Computed values

YAu4Zn6 (P-6m2) was studied in r2SCAN meta-GGA, where its net spin moment equals 0.00 μB/atom. Within r2SCAN meta-GGA, Mo (Im-3m) is found to have a net spin moment of 0.00 μB/atom. Sr8LuMn15Sb16 (Cm) was studied in r²SCAN+rVV10 (remark: the magnetic order is undecided), where its net spin moment equals 0.12 μB/atom. Within r2SCAN meta-GGA, SrBePF (P4/nmm) is found to have a net spin moment of 0.00 μB/atom. NbOBr3 (P-42_1m) was studied in r²SCAN+rVV10, where its net spin moment equals 0.00 μB/atom. Within HSE06 hybrid DFT, ordered InAs0.5P0.5 (P-4m2) is found to have a net spin moment of 0.00 μB/atom. Ba3ThRu2O9 (C2/c) was studied in r2SCAN meta-GGA, where its net spin moment equals 0.00 μB/atom. Within r2SCAN meta-GGA, Fe3GaAl (R-3m) is found to have a net spin moment of 1.29 μB/atom. alumotantite (AlTaO4) was studied in HSE06 hybrid DFT, where its net spin moment equals 0.00 μB/atom. Within r2SCAN meta-GGA, Sc7HfW12O48 (P1) is found to have a net spin moment of 0.01 μB/atom. Ti4As3 (I-43d) was studied in r2SCAN meta-GGA, where its net spin moment equals 0.00 μB/atom. CuAu-ordered CuInS2 (P-4m2) was studied in r²SCAN+rVV10, where its net spin moment equals 0.00 μB/atom.